DFT results

Task: estimate the LDA result for anatase TiO2:Er,F (1 Er replacing Ti, 1 F replacing O, 16-formula-unit cell) (lowest-energy atomic arrangement found, Pmm2 after optimization at zero stress, referred to ideal anatase axes a ≤ b) (remark: not checked against measurements; functionals disagree on whether it's polar; the cell is polar, so this may be a frozen ferroelectric's response; includes local shifts around the defects).
Answer: ionic polarization calculated from formal charges 1.9 μC/cm2

Q: What does PBEsol give for a (001) superlattice composed of the perovskites SrTiO3 and CaTiO3 (alternating 3 and 1 cation layers, stress-free, SG Pmc2₁ (No. 26), pseudocubic a ≤ b) (remark: not checked against measurements; the cell is polar, so this may be a frozen ferroelectric's response; omits the quantum motion that keeps real SrTiO3 non-polar)?
A: The ionic polarization calculated from formal charges is 8.9 μC/cm2.

Task: estimate the LDA result for 8-formula-unit perovskite BaTiO3 supercell with 2 K for Ba and 2 Ta for Ti (monoclinic Cm, one special quasirandom structure, stress-free, pseudocubic axes a ≤ b ≤ c) (remark: not checked against measurements; the cell is polar, so this may be a frozen ferroelectric's response; includes local shifts around the defects).
Answer: ionic polarization calculated from formal charges 15.8 μC/cm2

Task: estimate the LDA result for anatase TiO2 with 1 In for Ti and 1 V for Ti in 16 formula units (lowest arrangement found, stress-free, space group P1, the ideal anatase cell's axes a ≤ b) (remark: not checked against measurements; the cell is polar, so this may be a frozen ferroelectric's response; includes local shifts around the defects).
Answer: ionic polarization calculated from formal charges 5.3 μC/cm2

Task: estimate the LDA result for rutile-type TiO2 with 1 Zn on the Ti sublattice and 2 F on the O sublattice per 16-formula-unit cell (lowest-energy configuration found, zero stress, space group C2/m, axes of the ideal rutile cell with a ≤ b) (remark: not checked against measurements; functionals disagree on whether it's polar; undoped rutile TiO2 comes out much too soft; includes local shifts around the defects).
Answer: ionic polarization calculated from formal charges 0.0 μC/cm2

Task: estimate the LDA result for rutile TiO2 with 2 Ti replaced by Ga and 1 by Mo in a supercell of 16 formula units (lowest-energy supercell configuration found, free of stress, orthorhombic Fmm2, axes of the undistorted rutile cell, a ≤ b) (remark: not checked against measurements; functionals disagree on whether it's polar; the cell is polar, so this may be a frozen ferroelectric's response; undoped rutile TiO2 comes out much too soft; includes local shifts around the defects).
Answer: ionic polarization calculated from formal charges 2.8 μC/cm2

Q: What does LDA give for perovskite SrZrO3 with 1 Na for Sr and 1 F for O in 8 formula units (lowest arrangement found, stress-free, space group Pm, pseudocubic axes a ≤ b ≤ c) (remark: not checked against measurements; the cell is polar, so this may be a frozen ferroelectric's response; includes local shifts around the defects)?
A: The ionic polarization calculated from formal charges is 3.4 μC/cm2.

Q: What does LDA give for the 8-formula-unit BaTiO3 perovskite supercell with 2 Bi substituted for Ba and 2 Sc for Ti (monoclinic Cm, one special quasirandom structure, stress-free, pseudocubic axes a ≤ b ≤ c) (remark: not checked against measurements; the cell is polar, so this may be a frozen ferroelectric's response; includes local shifts around the defects)?
A: The ionic polarization calculated from formal charges is 37.4 μC/cm2.

Q: What does LDA give for the 8-formula-unit BaTiO3 perovskite supercell with 4 Na substituted for Ba and 4 Nb for Ti (Cc (No. 9), one stress-free SQS cell, pseudocubic setting with a ≤ b ≤ c) (remark: not checked against measurements; the cell is polar, so this may be a frozen ferroelectric's response; includes local shifts around the defects)?
A: The ionic polarization calculated from formal charges is 21.9 μC/cm2.

Q: What does r2SCAN+rVV10 give for anatase TiO2 with 1 Ga for Ti and 1 V for Ti in 16 formula units (lowest arrangement found, stress-free, space group P1, the ideal anatase cell's axes a ≤ b) (remark: not checked against measurements; the cell is polar, so this may be a frozen ferroelectric's response; includes local shifts around the defects)?
A: The ionic polarization calculated from formal charges is 4.2 μC/cm2.

Q: What does r2SCAN+rVV10 give for rutile-phase TiO2 containing 2 Al in place of Ti and 1 vacant O site per 8 formula units (most stable configuration found, (101)-oriented film at 50% of the strain needed to lattice-match IrO2, P1 symmetry, axes of the ideal rutile cell) (remark: not checked against measurements; the film keeps a shear from its dopants' order; undoped rutile TiO2 comes out much too soft; includes local shifts around the defects)?
A: The ionic polarization calculated from formal charges is 12.3 μC/cm2.

Q: What does r2SCAN+rVV10 give for rutile TiO2 with 2 Al for Ti and 1 Mo for Ti in 8 formula units (lowest arrangement found, stress-free, space group Imm2, the ideal rutile cell's axes a ≤ b) (remark: not checked against measurements; another form of the cell is lower in this method; functionals give different space groups; the cell is polar, so this may be a frozen ferroelectric's response; undoped rutile TiO2 comes out much too soft; includes local shifts around the defects)?
A: The ionic polarization calculated from formal charges is 10.5 μC/cm2.